Ta4AlGe in I422 was studied in HSE06 (remark: without LO-TO splitting), where its highest-frequency Γ mode without LO–TO splitting equals 429 cm-1. Within PET-OMat-S (machine-learned potential), MnO<sub>6</sub>SnSr<sub>2</sub> in I4/m, No. 87 (remark: without LO-TO splitting) is found to have a highest-frequency Γ mode without LO–TO splitting of 701 cm-1. Within PBEsol, Mg<sub>6</sub>S<sub>5</sub>Te in Cm, No. 8 is found to have an enthalpy of formation of -1.29 eV atom⁻¹. Within PBEsol, AgAs<sub>2</sub>Ba<sub>2</sub>Li in P-6m2, No. 187 is found to have a cell volume per atom of 26.5 Å³/atom. PdTa<sub>2</sub> in P4/nmm, No. 129 was studied in r2SCAN, where its ρ<sub>ab</sub> (phonon-limited, 300 K) equals 19.03 micro-ohm cm, its c-axis electron-phonon resistivity at room temperature equals 36.24 micro-ohm cm, its electron-phonon mass enhancement parameter λ equals 0.605 and its electronic mean free path ℓ at room temperature equals 4.900 nm. Within PBEsol, ZnGa2SnN4 in Pmm2 is found to have a B<sub>0</sub> of 162 GPa. Within rVV10, Se<sub>6</sub>SnVZr in R3, No. 146 is found to have a cell volume per atom of 25.1 Å³/atom. Within r2SCAN+SOC, F<sub>3</sub>Mn in Pm-3m, No. 221 is found to have a mean density of states in a window of roughly ±0.2 eV centred on E<sub>F</sub> of 0.132 states/eV per atom, a maximum atom-resolved spin moment of 3.806 μB and a maximum absolute m<sub>orb</sub> over all atomic sites of 0.016 μB. In the lab, F3Mn (monoclinic, C2/c) shows an ordered moment of 4 μB (for Mn, neutron diffraction). Al<sub>5</sub>AsN<sub>2</sub>P<sub>2</sub> in R3m, No. 160 was studied in r2SCAN (remark: without LO-TO splitting), where its highest-frequency Γ mode without LO–TO splitting equals 725 cm-1. Within PBEsol, C<sub>2</sub>HfLu<sub>2</sub> in Immm, No. 71 is found to have a cell volume per atom of 16.3 Å³/atom. Within Stillinger-Weber (force field), Hg<sub>3</sub>S<sub>2</sub>Se in Imm2, No. 44 (at the lattice parameters of Cd<sub>3</sub>S<sub>2</sub>Se) (remark: without LO-TO splitting) is found to have a highest-frequency Γ mode without LO–TO splitting of 349 cm-1. ordered Ga<sub>0.4</sub>Al<sub>0.6</sub>As in Cm, No. 8 (under uniaxial strain of -0.8% in the [100] direction) was studied in r2SCAN (remark: without LO-TO splitting), where its highest-frequency Γ mode without LO–TO splitting equals 374 cm-1. BeSeTeZn in P3m1, No. 156 was studied in PET-OMat-S (machine-learned potential), where its B<sub>0</sub> equals 55 GPa. ordered Sn<sub>0.75</sub>Ge<sub>0.25</sub>Te in Pm-3m, No. 221 was studied in PBEsol, where its maximum phonon frequency at Γ (simulation cell) equals 99.98 cm-1. Within PBEsol+DMFT, TaCo2Al in Fm-3m is found to have a calculated electronic band gap of 0.00 eV. Within GAM, LaPd<sub>2</sub>Y in Amm2, No. 38 (remark: doubtful: it relaxed to a cell whose proportions differ from the given one's by over 8%) is found to have a cell volume per atom of 25.3 Å³/atom. Within PBEsol, CaMg<sub>2</sub>P<sub>2</sub> in P-3m1, No. 164 is found to have a cell volume per atom of 21.1 Å³/atom. Within HSE06, C<sub>5</sub>Si<sub>3</sub>Ti<sub>2</sub> in R3m, No. 160 is found to have a calculated electronic band gap of 1.69 eV. Within PBEsol, Al<sub>4</sub>PtRh<sub>3</sub> in Pmmm, No. 47 (external pressure of 1.5 GPa) is found to have a calculated electronic band gap of 0.00 eV. Within BEEF-vdW, Zn2OS in I-42d (-3.6% biaxial strain in the (100) plane, other dimensions held) is found to have an elastic strain energy of 28.40 meV/atom and a mean in-plane stress σ<sub>∥</sub> (positive = tensile) of -8.347 GPa. Within PBEsol, Na2ThAs2 in P-3m1 is found to have a cell volume per atom of 25.8 Å³/atom. Within BEEF-vdW, CaHOAt in C2/m is found to have a cell volume per atom of 24.0 Å³/atom. Within WC, BrClCuLi<sub>4</sub>N in Imm2, No. 44 (under biaxial strain of -0.5% in the (010) plane) is found to have a cell volume per atom of 16.3 Å³/atom. BeCdS<sub>4</sub>Zn<sub>2</sub> in P-42m, No. 111 was studied in PBEsol, where its lowest zone-center optical phonon frequency (negative if imaginary) equals 72.94 cm-1, its mean high-frequency relative permittivity equals 6.002, its static refractive index n(0) averaged over directions equals 2.450 and its linear birefringence (e-ray index minus o-ray index) equals -0.021. Within r2SCAN, MnCuPtAu in Pmmm (on the lattice of MnIrPtAu) is found to have a mean density of states in a window of roughly ±0.4 eV centred on E<sub>F</sub> of 0.267 states/eV per atom, a maximum phonon frequency at Γ (simulation cell) of 213.3 cm-1 and a maximum atom-resolved spin moment of 4.320 μB. Within PET-OMat-S (machine-learned potential), W2InSi3 in P4mm is found to have a B<sub>0</sub> of 156 GPa. AuBaPb<sub>3</sub> in I4mm, No. 107 was studied in HSE06, where its cell volume per atom equals 31.9 Å³/atom. RhAl3 in P63/mmc was studied in TPSS, where its mean density of states in a window of roughly ±0.2 eV centred on E<sub>F</sub> equals 0.216 states/eV per atom. Within LDA, CdGeSe2 in P4/mmm is found to have a mean density of states in a window of roughly ±0.2 eV centred on E<sub>F</sub> of 0.140 states/eV per atom. Within PBEsol, Cl<sub>4</sub>CsIn<sub>2</sub>Tl in P2/m, No. 10 is found to have a calculated direct gap E<sub>g</sub>,dir of 2.159 eV. Within rev-vdW-DF2, AgHgSr<sub>2</sub> in Amm2, No. 38 is found to have a lowest zone-center optical phonon frequency (negative if imaginary) of 58.00 cm-1. Within WC, Cu<sub>4</sub>InLu in F-43m, No. 216 (under biaxial strain of +3.6% in the (001) plane) is found to have a cell volume per atom of 15.4 Å³/atom.